DFT results

* Pd$_{4}$PtSn$_{3}$Sr$_{2}$ in P-4m2, tetragonal: r²SCAN unscreened plasma energy of free electrons 4.89 eV, least unscreened plasma energy over polarisations 3.57 eV, lowest plasmon 12.12 eV, plasmonic quality −ε1/ε2 at 633 nm 0.65, sunlight absorbed by an opaque piece 35 %, daylight through a 10 nm film 40 %
* Cd$_{4}$Li$_{8}$Sr in I4/mmm, tetragonal: r²SCAN unscreened plasma energy of free electrons 5.40 eV, least unscreened plasma energy over polarisations 4.58 eV, lowest plasmon 8.17 eV, plasmonic quality −ε1/ε2 at 633 nm 2.0, sunlight absorbed by an opaque piece 23 %, daylight through a 10 nm film 49 %
* AgCu$_{3}$Sn$_{4}$Sr$_{2}$ in P-4m2, tetragonal: r²SCAN unscreened plasma energy of free electrons 5.56 eV, least unscreened plasma energy over polarisations 4.84 eV, lowest plasmon 11.80 eV, plasmonic quality −ε1/ε2 at 633 nm 0.97, sunlight absorbed by an opaque piece 36 %, daylight through a 10 nm film 50 %
* CaScIn4O8 in R3m: r²SCAN unscreened plasma energy of free electrons 2.31 eV, lowest plasmon 0.92 eV, interband onset 1.07 eV, width of clear window above plasmon 0.15 eV, sunlight absorbed by an opaque piece 81 %, daylight through a 10 nm film 91 %
* Al$_{5}$Ir$_{4}$Pt in P4/mmm, tetragonal: r²SCAN unscreened plasma energy of free electrons 4.82 eV, least unscreened plasma energy over polarisations 4.33 eV, lowest plasmon 3.06 eV, width of clear window above plasmon 0.00 eV, plasmonic quality −ε1/ε2 at 633 nm 0.30, sunlight absorbed by an opaque piece 43 %
* Ba$_{3}$In$_{3}$Zn$_{2}$ in Cmcm, orthorhombic: r²SCAN unscreened plasma energy of free electrons 2.48 eV, least unscreened plasma energy over polarisations 1.91 eV, lowest plasmon 9.44 eV, sunlight absorbed by an opaque piece 48 %, daylight through a 10 nm film 30 %, width of hyperbolic range 0.00 eV
* Hf$_{4}$Se$_{8}$Sr in R-3m, rhombohedral: r2SCAN+rVV10 unscreened plasma energy of free electrons 3.02 eV, least unscreened plasma energy over polarisations 0.98 eV, lowest plasmon 1.34 eV, width of clear window above plasmon 0.68 eV, sunlight absorbed by an opaque piece 66 %, daylight through a 10 nm film 55 %
* Ag$_{2}$Ga$_{2}$La in I4/mmm, tetragonal: r²SCAN unscreened plasma energy of free electrons 5.48 eV, least unscreened plasma energy over polarisations 4.93 eV, lowest plasmon 12.09 eV, plasmonic quality −ε1/ε2 at 633 nm 0.34, sunlight absorbed by an opaque piece 38 %, daylight through a 10 nm film 34 %
* Mg4SnBi in C2/m: r²SCAN unscreened plasma energy of free electrons 4.44 eV, least unscreened plasma energy over polarisations 3.28 eV, lowest plasmon 11.63 eV, sunlight absorbed by an opaque piece 52 %, daylight through a 10 nm film 29 %, width of hyperbolic range 0.16 eV
* OSb$_{2}$Y$_{2}$ in C2/m, monoclinic: r2SCAN+rVV10 unscreened plasma energy of free electrons 1.98 eV, least unscreened plasma energy over polarisations 0.78 eV, lowest plasmon 14.73 eV, sunlight absorbed by an opaque piece 62 %, daylight through a 10 nm film 38 %, width of hyperbolic range 0.26 eV
* AuSiU in P-6m2, hexagonal: r²SCAN unscreened plasma energy of free electrons 2.33 eV, sunlight absorbed by an opaque piece 50 %, daylight through a 10 nm film 28 %, mean interband ε2 from 800 to 2500 nm 25
* CoIr2Ge4 in C2/m: r²SCAN unscreened plasma energy of free electrons 4.16 eV, least unscreened plasma energy over polarisations 2.74 eV, lowest plasmon 20.06 eV, sunlight absorbed by an opaque piece 51 %, daylight through a 10 nm film 26 %, width of hyperbolic range 0.00 eV
* Fe$_{4}$InSc in F-43m, cubic: r²SCAN unscreened plasma energy of free electrons 3.08 eV, lowest plasmon 14.38 eV, plasmonic quality −ε1/ε2 at 633 nm 0.25, sunlight absorbed by an opaque piece 39 %, daylight through a 10 nm film 28 %, mean interband ε2 from 800 to 2500 nm 53
* MgAu2 in Cmcm: r²SCAN unscreened plasma energy of free electrons 7.08 eV, least unscreened plasma energy over polarisations 6.57 eV, plasmonic quality −ε1/ε2 at 633 nm 1.5, sunlight absorbed by an opaque piece 23 %, daylight through a 10 nm film 32 %, width of hyperbolic range 0.00 eV
* SrAu2InAl in P4/nmm: r²SCAN unscreened plasma energy of free electrons 5.16 eV, least unscreened plasma energy over polarisations 3.51 eV, lowest plasmon 8.28 eV, plasmonic quality −ε1/ε2 at 633 nm 1.0, sunlight absorbed by an opaque piece 27 %, daylight through a 10 nm film 30 %
* Ca$_{5}$Ga$_{6}$La in Cmmm, orthorhombic: r²SCAN unscreened plasma energy of free electrons 4.76 eV, least unscreened plasma energy over polarisations 4.30 eV, lowest plasmon 11.28 eV, plasmonic quality −ε1/ε2 at 633 nm 0.53, sunlight absorbed by an opaque piece 35 %, daylight through a 10 nm film 29 %
* Sr2Pd in C2/m: r2SCAN+rVV10 unscreened plasma energy of free electrons 2.61 eV, least unscreened plasma energy over polarisations 2.36 eV, lowest plasmon 6.11 eV, plasmonic quality −ε1/ε2 at 633 nm 0.62, sunlight absorbed by an opaque piece 43 %, daylight through a 10 nm film 49 %
* ZrTaC in P3m1: r²SCAN unscreened plasma energy of free electrons 3.67 eV, least unscreened plasma energy over polarisations 3.54 eV, lowest plasmon 18.45 eV, sunlight absorbed by an opaque piece 49 %, daylight through a 10 nm film 26 %, width of hyperbolic range 0.00 eV
* Sc5IrPt2In2 in P4/mbm: r²SCAN unscreened plasma energy of free electrons 2.82 eV, least unscreened plasma energy over polarisations 2.75 eV, lowest plasmon 12.55 eV, plasmonic quality −ε1/ε2 at 633 nm 0.07, sunlight absorbed by an opaque piece 41 %, daylight through a 10 nm film 23 %
* Mg2Ag3Ga2 in Immm: r²SCAN unscreened plasma energy of free electrons 6.79 eV, least unscreened plasma energy over polarisations 6.53 eV, lowest plasmon 10.33 eV, plasmonic quality −ε1/ε2 at 633 nm 1.0, sunlight absorbed by an opaque piece 22 %, daylight through a 10 nm film 22 %
* Ni2AuSi4 in R-3m: r²SCAN unscreened plasma energy of free electrons 5.69 eV, least unscreened plasma energy over polarisations 3.20 eV, lowest plasmon 19.16 eV, sunlight absorbed by an opaque piece 45 %, daylight through a 10 nm film 24 %, width of hyperbolic range 0.00 eV
* Co$_{3}$CuPd$_{2}$Se$_{8}$ in R3m, rhombohedral: r²SCAN unscreened plasma energy of free electrons 2.60 eV, least unscreened plasma energy over polarisations 2.47 eV, lowest plasmon 20.22 eV, sunlight absorbed by an opaque piece 50 %, daylight through a 10 nm film 27 %, width of hyperbolic range 0.00 eV
* MgHfGa6 in P4/mmm: r²SCAN unscreened plasma energy of free electrons 6.25 eV, least unscreened plasma energy over polarisations 6.18 eV, lowest plasmon 14.45 eV, plasmonic quality −ε1/ε2 at 633 nm 0.65, sunlight absorbed by an opaque piece 24 %, daylight through a 10 nm film 12 %
* B$_{2}$MoRu$_{5}$Sc$_{2}$ in P4/mbm, tetragonal: r²SCAN unscreened plasma energy of free electrons 3.63 eV, least unscreened plasma energy over polarisations 2.67 eV, lowest plasmon 17.12 eV, sunlight absorbed by an opaque piece 43 %, daylight through a 10 nm film 13 %, width of hyperbolic range 0.00 eV
* MgRh2Si in P4/mmm: r²SCAN unscreened plasma energy of free electrons 4.91 eV, least unscreened plasma energy over polarisations 4.75 eV, lowest plasmon 19.12 eV, plasmonic quality −ε1/ε2 at 633 nm 0.01, sunlight absorbed by an opaque piece 45 %, daylight through a 10 nm film 29 %
* Cu$_{4}$ZnZr$_{5}$ in P4/mmm, tetragonal: r²SCAN unscreened plasma energy of free electrons 3.43 eV, least unscreened plasma energy over polarisations 2.78 eV, lowest plasmon 14.05 eV, plasmonic quality −ε1/ε2 at 633 nm 0.13, sunlight absorbed by an opaque piece 43 %, daylight through a 10 nm film 29 %
* ScHfIr6 in P4/mmm: r²SCAN unscreened plasma energy of free electrons 5.95 eV, lowest plasmon 13.76 eV, plasmonic quality −ε1/ε2 at 633 nm 0.11, sunlight absorbed by an opaque piece 36 %, daylight through a 10 nm film 20 %, width of hyperbolic range 0.00 eV
* GaPdSr in Pbcm, orthorhombic: r²SCAN unscreened plasma energy of free electrons 3.30 eV, least unscreened plasma energy over polarisations 1.61 eV, lowest plasmon 10.85 eV, plasmonic quality −ε1/ε2 at 633 nm 0.36, sunlight absorbed by an opaque piece 41 %, daylight through a 10 nm film 29 %
* AgAlMgZn in F-43m, cubic: r²SCAN unscreened plasma energy of free electrons 7.49 eV, lowest plasmon 12.57 eV, plasmonic quality −ε1/ε2 at 633 nm 1.5, sunlight absorbed by an opaque piece 20 %, daylight through a 10 nm film 13 %, mean interband ε2 from 800 to 2500 nm 50
* GeIn$_{3}$Pd$_{12}$ in P4/mmm, tetragonal: r²SCAN unscreened plasma energy of free electrons 4.00 eV, least unscreened plasma energy over polarisations 3.54 eV, plasmonic quality −ε1/ε2 at 633 nm 0.36, sunlight absorbed by an opaque piece 37 %, daylight through a 10 nm film 18 %, width of hyperbolic range 0.00 eV
* TbTl in Pm-3m, cubic: r²SCAN unscreened plasma energy of free electrons 4.20 eV, lowest plasmon 4.60 eV, width of clear window above plasmon 0.00 eV, plasmonic quality −ε1/ε2 at 633 nm 0.23, sunlight absorbed by an opaque piece 37 %, daylight through a 10 nm film 19 %
* Y2Mg3In4 in Cmce: r²SCAN unscreened plasma energy of free electrons 3.38 eV, least unscreened plasma energy over polarisations 2.65 eV, lowest plasmon 11.90 eV, plasmonic quality −ε1/ε2 at 633 nm 0.27, sunlight absorbed by an opaque piece 36 %, daylight through a 10 nm film 20 %